Within r²SCAN on r²SCAN+rVV10 geometries, the reaction Zn-O + H2O → Zn-OH + H-O of one molecule with one Zn-O bond in amorphous phase of InGaZnO4 (at one representative 1.89 Å Zn–O bond, attacked Zn coordinated by 4 O, leaving O by 2 Ga and 1 Zn at 114° and 128° to that bond) (remark: the same calculation in r2SCAN+rVV10 missed its lab check on reaction energies; a learned potential made the glass; other bonds change too; the search is unsure in glasses with a metal; the attacked bond doesn't fully break) is found to have a reaction energy (from the free gas and the empty glass, negative if favourable) of 0.25 eV.
the gas-phase dissociation ScF2⁻ → ScF + F⁻ was studied in ωB97M-V//ωB97X-D3(BJ) (remark: not checked against measurements; spin-contaminated), where its dissociation energy at 0 K equals 4.16 eV.
The reaction O-H* + MoF6 → O-MoF5* + HF at a full inhibitor layer of bis(dimethylamino)dimethylsilane (bound by SiMe2(NMe2)2 + H* → SiC4H12N* + C2H7N; 1.8 per nm²) on a-Al2O3 (7.2 OH/nm²) (surface cell area 1.11 nm²) was studied in rev-vdW-DF2//r²SCAN+rVV10 (remark: not checked against measurements; one patch of a glass that a learned potential made; the slab has a lower form; the top may be a constrained point on the way into the layer), where its transition-state energy (relative to the separated reactants) equals 0.15 eV and its shift of the transition-state energy by the inhibitor (inhibited less uninhibited surface, each at its best site) equals 0.99 eV.
O⁻ formation from gas-phase InO(OH)⁻ by neutral loss of In(OH) was studied in ωB97M-V//ωB97X-D3(BJ) (remark: not checked against measurements), where its dissociation energy at 0 K equals 2.38 eV.
Within HSE06 hybrid DFT, Pt at an interstitial site in gallium(III) nitride (total magnetic moment 0 μB for q = +4 and 1 μB for q = +3) (remark: one charge is never the lowest (negative U)) is found to have a mass-weighted displacement ΔQ between the charge states (+4/+3) of 2.43 amu^½ Å and a largest displacement of an atom between the charge states (+4/+3) of 0.22 Å.
tetragonal (P42/nmc) ZrO2:Sm with Sm at a cation-site fraction of 6.25% and compensating V_O at an O-site fraction of 1.56% (zero stress, one Zr30Sm2O63 special quasirandom structure (SQS)) was studied in r²SCAN+rVV10, where its density equals 6.194 g/cm³ and its effective polar phonon frequency equals 223 cm-1.
Within rev-vdW-DF2, the band of the Hf-O stretch of OH bonded to Hf (one mode per cell) at the reacting site before the step O-H* + MoO2Cl2 → O-MoO2Cl* + HCl on hydroxylated m-HfO2(-111) surface (OH coverage: 2.3 nm⁻² terminal, 2.3 nm⁻² bridging) (1.3 nm² surface cell) (remark: such values missed their lab check in r2SCAN+rVV10; less sure, as it couples to atoms that were held) is found to have a harmonic wavenumber of 517 cm-1.
the gas-phase ion-pair formation e⁻ + WPhF5 → WPhF4⁺ + F⁻ + e⁻ was studied in PBE0-D3(BJ)//ωB97X-D3(BJ) (remark: not checked against measurements), where its thermochemical threshold energy at 0 K equals 8.57 eV.
Within r2SCAN meta-GGA, an O atom (bonded to 2 In and 2 Zn; 3.51 Å from the defect) at an O vacancy (charge +2; the missing O was bonded to 2 In and 2 Zn; nearest metals Zn at 2.4 Å, In at 2.4 Å, In at 2.4 Å, Zn at 2.9 Å and Zn at 3.4 Å) in amorphous In-Ga-Zn-O (In:Ga:Zn = 1:1:4) (remark: such values missed their lab check; a learned potential made the glass) is found to have a quadrupole coupling C_Q of ¹⁷O of 2.24 MHz and a field-gradient asymmetry η of 0.61.
Within PBE0-D3(BJ) on r²SCAN+rVV10 geometries, the reaction Si-Si + NH3 → Si-NH2 + H-Si of one molecule with one Si-Si bond in a-Si:H supercell of composition H12Si108 (hydrogen atomic fraction 10%) (for a typical Si–Si bond of 2.36 Å, with 4 Si neighbors on the attacked atom and 4 on the leaving atom, whose other bonds make angles of 88°, 102° and 111° with this bond) (remark: barely checked against measurements; a learned potential made the glass; other bonds change too; some cells of the glass have a lower form; probably about 0.2 eV too low, to judge by coupled cluster on molecules; a higher saddle may lie on the way) is found to have a transition-state energy (relative to the free gas and the empty glass) of 3.23 eV.
the aqueous cleavage of the Si-O bond of Si(OH)2-O in the ring Si(OH)2O(SiH2O)2 (a cluster model of strained SiO2) by acid hydrolysis with H3O⁺ (3 extra explicit H2O, [etchant] = 1 M, associative pathway) was studied in LC-ωPBE-D3(BJ)/SMD//B3LYP-D4 (remark: this method missed its lab check; probably too high, as the hydronium must stay beside the bond), where its Gibbs energy of the reactant complex relative to the separated reactants (25 °C) equals 34.4 kJ/mol, its Gibbs energy of the first intermediate relative to the separated reactants (adduct, 25 °C) equals 72.2 kJ/mol, its Gibbs energy of the second intermediate relative to the separated reactants (adduct, 25 °C) equals 95.7 kJ/mol and its Gibbs energy of the product complex relative to the separated reactants (25 °C) equals 39.5 kJ/mol.
Within r2SCAN meta-GGA, Cl at an interstitial site in nickel monoaluminide in Pm-3m, No. 221 (energetically preferred site, Cl with 2 Ni and 2 Al neighbors) is found to have a shortest Cl-Ni distance of 2.07 Å, a shortest Cl-Al distance of 2.12 Å and a distance of Cl from the nearest ideal Al site of 1.58 Å.
Within optB88-vdW//rev-vdW-DF2, the reaction CH3CHC(O)CHC* + O* → CH3CC(O)CHC* + OH* on the Ru(0001) surface (remark: the same calculation in rev-vdW-DF2 missed its lab check) is found to have an activation barrier from the separately adsorbed reactants of 1.92 eV.
P_Cu in CuAl2(001) (θ phase, Al-terminated, site depth 1.0 Å) (P moves off-site on relaxation) was studied in BEEF-vdW on rescaled rev-vdW-DF2 geometries (remark: the same calculation in rev-vdW-DF2 missed its lab check on pure metals), where its substitution energy (P taken from gaseous PH3 minus 3/2 H2, Cu returned to solid Cu) equals -0.51 eV and its segregation energy (from the like site 3.5 Å deep, negative if this site is favored) equals -1.46 eV.
Within r2SCAN meta-GGA, titanium mononitride in Fm-3m, No. 225 (under (111)[-1-12] shear, all other stress components relaxed) (remark: past the first instability in r2SCAN) is found to have a strain energy (at 17.5% shear strain) of 168.6 meV/atom, a strain energy (at 21% shear strain) of 229.3 meV/atom, a strain energy (at 24.5% shear strain) of 291.4 meV/atom and a strain energy (at 28% shear strain) of 352.5 meV/atom.
Hf0.5Zr0.5O2 (polar orthorhombic Pca2₁) doped with Fe on 12.5% of the cation sublattice and charge-balanced by vacancies on 3.12% of O sites (fully relaxed, one Hf14Zr14Fe4O62 SQS, uniform shift-across (SA) switching path through Pbcm, O passing through the cation planes) was studied in DFT (PBEsol) (remark: the same calculation in r2SCAN+rVV10 missed its lab check; includes an atom's hop to another site; an electronic state is unsure; real films switch at far lower fields), where its intrinsic coercive field from the path's steepest slope (forward) equals 15.0 MV/cm and its intrinsic coercive field from the path's steepest slope (backward) equals 13.0 MV/cm.